DFT results

When the removal of one surface atom as SiF3(g) on Si(100)-(2×1) surface with every dimer terminated by one H per atom, loaded with 5.1 HF/nm² (1.18 nm² surface cell) is calculated with rev-vdW-DF2//r2SCAN+rVV10 (remark: not checked against measurements; a rebuilt layer, which a real surface needn't reach; an upper bound), the ΔE_rem (minimum over sites found, any ligands supplied by the surface) is 3.07 eV.
We ran rev-vdW-DF2//r2SCAN+rVV10 on the removal of one surface atom as SiCl(g) on Cl-passivated Si0.5Ge0.5(100)-2×1 (1 Cl/dimer atom) at an added O coverage of 0.8 atoms nm⁻² (1.23 nm² surface cell) (remark: not checked against measurements; a rebuilt layer, which a real surface needn't reach; an upper bound; one random arrangement of the alloy) and found that its ΔE_rem (minimum over sites found, any ligands supplied by the surface) is 5.05 eV.